Simulation summary

r2SCAN+rVV10 run on triclinic GdBi30CrSe40S8 in P1, #1 (remark: the magnetic order is undecided) finished: largest site-resolved magnetic moment = 6.98 μB
r2SCAN+rVV10 run on tetragonal K2MgIr8Al5Ge2 in I4/mmm, #139 finished: bulk modulus B0 = 57 GPa
r2SCAN+U run on Rb7Mo3O13 in P-1 finished: shear modulus = 11 GPa, elastic modulus (E) = 28 GPa
r2SCAN run on monoclinic Ga2Si2O7 in P21/c, #14 finished: E_compound − E_competing phases = 54 meV atom⁻¹